Calculated properties

r2SCAN predicts that a neutral tellurium monovacancy (site 1 of 3) in ordered Hg$_{0.8}$Zn$_{0.2}$Se$_{0.4}$Te$_{0.6}$ [Imm2] (pure-element reservoirs, 30-atom supercell) (remark: doubtful: it includes the strain energy of another functional's geometry) has a defect formation enthalpy ΔH$_{f}$ of 1.71 eV.

HSE06 predicts that Zr substituting for Mg (4-fold site) in Mg2SiO4 [Cmc21] (1 in 12) (remark: doubtful: it includes the strain energy of another functional's geometry) has a substitution energy of 3.48 eV.